First-principles data

r2SCAN+rVV10 on rescaled r2SCAN geometries run on Ru2Al3 (space group I4/mmm, tetragonal), C bound to the Al vacancy, most stable Al vacancy site, C with 4 Ru and 1 Al neighbors (remark: not checked against measurements) finished: vacancy trapping energy of interstitial carbon neglecting zero-point energy (positive when trapping is favorable) = 2.33 eV, zero-point-corrected vacancy binding energy E_bind of interstitial C (ZPE from r2SCAN, positive when binding is favorable) = 2.35 eV
PBEsol on rescaled r2SCAN geometries run on zirconium disilicide (space group Cmcm, orthorhombic), C bound to the Zr vacancy, carbon with 3 Si and 1 Zr in its coordination shell (remark: not checked against measurements) finished: vacancy trapping energy of interstitial carbon neglecting zero-point energy (positive when trapping is favorable) = 1.11 eV, zero-point-corrected vacancy binding energy E_bind of interstitial C (ZPE from r2SCAN, positive when binding is favorable) = 1.12 eV